Simulation summary

PtZr₃S₆Se₂ [No. 166]
functional: r2SCAN
E_form: -1.3 eV atom⁻¹

NiPdIn₂ [No. 25]
functional: r²SCAN+rVV10
volume: 16 Å^3/atom

dibarium trisilicate (Ba₂Si₃O₈) [No. 12]
functional: PBEsol
m_h* (harmonic average over directions): 2.626 m_e

Mn₄Pt₅ [No. 139]
functional: HSE06
remark: not the ground state
calculated band gap: 0.0 eV

WV₃S₂Se₆ [No. 156]
functional: LDA
density of states within about 0.4 eV of the Fermi energy: 0.577 states/eV per atom
spin polarization P close to the Fermi level: -4.71 %
largest local spin magnetic moment μ_spin: 0.471 μ_B

FeIr3 [Pm-3m], -1.6% uniaxial strain along [001]
functional: PET-OMat-S (machine-learned potential)
volume: 14 Å^3/atom

Zn4NiAgGa2 [P4/mmm]
functional: PBEsol
E_form: 0.0 eV atom⁻¹

NiCO₅ [No. 1], ferromagnetic alignment
functional: LDA+U
largest local spin magnetic moment μ_spin: 1.457 μ_B